Within r2SCAN, the (010) surface plane of orthorhombic Ti₆MoCo₅ (Cmmm, orthorhombic) (18.8 Å slab) is found to have a vacuum work function of 4.35 eV. tetragonal VPt₈ (I4/mmm, tetragonal) was studied in MEAM (force field) (remark: without LO-TO splitting), where its maximum zone-center phonon frequency (no LO-TO splitting) equals 242 cm⁻¹. Within mBEEF, orthorhombic Nb₂CoSi₂ (Immm, orthorhombic) is found to have a density of states within about 0.4 eV of the Fermi energy of 0.577 states/eV per atom. cubic IrRhZnSi (F-43m, cubic) was studied in r2SCAN, where its density of states within about 0.2 eV of the Fermi energy equals 0.436 states/eV per atom and its average band velocity magnitude at E_F equals 4.081 10⁵ m/s.